TiSiO4(10-10) surface [P6_3mc], 4.8 Å film by r2SCAN+rVV10 -> surface energy 1.38 J m-2